Calculated properties

| crystal | space group | theory | remark | energy of mixing from TiO2 and GeO2 in the I4/mmm structure [meV/atom] |
|---|---|---|---|---|
| TiGe3O8 | Imm2, #44 | DFT-LDA | doubtful: the cell and its end members may not have kept one structure | -2.986 |